compound; functional; remark; result
O-covered Pt(111) prepared by dosing 100 L of O2 at 300 K; the mean of r2SCAN and BEEF-vdW; a saddle wasn't confirmed; "adsorption energy of the last O atoms -1.08 eV; mean O adsorption energy -1.08 eV"
(21-30) ruthenium grain boundary (form 2) containing an interstitial carbon impurity at position 1; HSE06 (our DFT code, on a learned potential's structure, coarse mesh); -; segregation energy per defect -1.46 eV
insertion AlCl + H3Si–SiH2OH → H3Si–AlCl–SiH2OH; CCSD(T) at the basis limit; -; "insertion barrier 96.13 kJ/mol; reaction energy -61.36 kJ/mol; singlet-triplet gap of the attacker 290.86 kJ/mol"
oxygen on Mo_ML/W(110) exposed to 10 L O2 at 300 K; BEEF-vdW (VASP); -; "adsorption energy of the last O atoms -3.11 eV; mean O adsorption energy -3.73 eV"